Computed values

- CdI2-type FeBr2, ultrathin sheet, 2-layer slab: rVV10 electronic density of states near the Fermi level (within about 0.2 eV) 0.986 states/eV per atom, electron spin polarization in an energy window around EF -100 %, maximum local spin moment 3.468 μB
- ordered RuP0.5Sb0.5 (No. 31), (100) facet, d_slab = 4.7 Å: r²SCAN electronic density of states near the Fermi level (within about 0.2 eV) 0.875 states/eV per atom